At the DFT-r2SCAN level, BaAl2ZrO6 (P-3m1) (at the lattice parameters of PbAl2ZrO6) shows a calculated band gap of 2.43 eV.

According to DFT (LDA), Ge3InGaTe6 (R3m) (on the lattice of Ge3BiGaTe6) has a calculated band gap of 0.00 eV.

At the DFT-PBEsol level, NaLi3Zn2Ge2Se8 (P1) shows a transverse speed of sound in a polycrystal of 1.798 km/s and an elastic Debye temperature of 208.2 K.

At the DFT-r2SCAN level, W2NbSi6 (Fmmm) shows a volume of 13.8 Å³/atom.

According to r²SCAN+rVV10, LaScO3 (P2_1/m) has an electron effective mass of 0.76 m_e.

At the MS2 level, K2InH5 (P4/mmm) shows a formation energy of -0.12 eV/atom.

According to DFT-r2SCAN, NaAlPH (P6_3mc) (at a pressure of 7.5 GPa) has a lowest optical phonon at the zone centre (negative if imaginary) of 112.0 cm⁻¹, a mean electronic relative permittivity of 5.524, a long-wavelength refractive index (mean over directions) of 2.350 and a birefringence (extraordinary less ordinary index) of -0.334.

According to r²SCAN+rVV10, BaZnO2 (P3_121) (uniaxial strain ∥ [1-100]: -3%) has an energy relative to the unstrained cell of 4.302 meV/atom and a uniaxial stress, positive in tension of -2.754 GPa.